{"formula": "La2Cu4ZnSi3", "sg": "C222", "case": "lead dopant on a silicon site (PbSi) (4-fold site), 1 in every 9 substituted", "xc": "DFT-HSE06", "substitution energy [eV]": 0.44}
{"formula": "Ta2Fe3Ni", "sg": "R-3m", "case": "tungsten dopant on a tantalum site (WTa), 1 in every 8 substituted", "xc": "DFT-PBEsol", "substitution energy [eV]": 0.63}
{"formula": "FePt3Ni12", "sg": "Fmmm", "case": "gold dopant on a nickel site (AuNi) (next to 8 Ni and 4 Pt), 1 in every 24 substituted", "xc": "PET-OMat-S (machine-learned potential)", "substitution energy [eV]": 0.63}
{"formula": "Zr3Au2Al", "sg": "Fd-3m", "case": "molybdenum dopant on a zirconium site (MoZr), 1 in every 12 substituted", "xc": "N12", "substitution energy [eV]": 1.29}
{"formula": "Sc4Ge2N", "sg": "I4/mmm", "case": "carbon dopant on a nitrogen site (CN), 1 in every 5 substituted", "xc": "DFT-HSE06", "substitution energy [eV]": 1.96}
{"formula": "NbNi2Zn3", "sg": "P4/mmm", "case": "platinum dopant on a nickel site (PtNi), 1 in every 8 substituted", "xc": "WC", "remark": "doubtful: it includes the strain energy of another functional's geometry", "substitution energy [eV]": -0.50}
{"formula": "cristobalite-type GeO2", "sg": "P41212", "case": "iron dopant on a germanium site (FeGe), 1 in every 8 substituted", "xc": "DFT-PBEsol", "substitution energy [eV]": 2.59}
{"formula": "Ge11Si5", "sg": "P1", "case": "arsenic dopant on a germanium site (AsGe) (site 1 of 11), 1 in every 44 substituted", "xc": "DFT-HSE06", "remark": "doubtful", "substitution energy [eV]": 0.80}
{"formula": "TiCoGe", "sg": "P31m", "case": "magnesium dopant on a cobalt site (MgCo), 1 in every 9 substituted", "xc": "SOGGA", "remark": "doubtful: it includes the strain energy of another functional's geometry", "substitution energy [eV]": 1.11}
{"formula": "Ca2AgAl7", "sg": "C222", "case": "cadmium dopant on an aluminum site (CdAl) (site 4 of 5), 1 in every 21 substituted", "xc": "DFT (LDA)", "remark": "doubtful: it includes the strain energy of another functional's geometry", "substitution energy [eV]": -0.03}
{"formula": "CsLi2YBr6", "sg": "P1", "case": "Cd substituting for Li (site 2 of 2), 1 in 6", "xc": "MACE-MPA-0 (machine-learned potential)", "substitution energy [eV]": 2.67}
{"formula": "HfZrCN", "sg": "P4mm", "case": "niobium dopant on a zirconium site (NbZr) (next to 2 C and 4 N), 1 in every 12 substituted", "xc": "r2SCAN+SOC", "remark": "doubtful: it includes the strain energy of another functional's geometry", "substitution energy [eV]": 1.43}
{"formula": "Sc8CAs3S3", "sg": "R-3m", "case": "germanium dopant on an arsenic site (GeAs), 1 in every 6 substituted", "xc": "DFT-HSE06", "remark": "doubtful: it includes the strain energy of another functional's geometry", "substitution energy [eV]": 1.48}
{"formula": "Zr2InN", "sg": "P63/mmc", "case": "selenium dopant on a nitrogen site (SeN), 1 in every 8 substituted", "xc": "DFT (LDA)", "remark": "doubtful: it includes the strain energy of another functional's geometry", "substitution energy [eV]": 3.88}
{"formula": "VPt9Pd2", "sg": "P4/mmm", "case": "Fe substituting for V, 1 in 4", "xc": "DFT-r2SCAN", "remark": "doubtful: the cells may be in different spin or electronic states, so their differences needn't come from the stated change", "substitution energy [eV]": 0.67}
{"formula": "SrAg4Zn", "sg": "P-6m2", "case": "Cu substituting for Ag (8-fold site), 1 in 24", "xc": "PET-OMat-S (machine-learned potential)", "substitution energy [eV]": 0.24}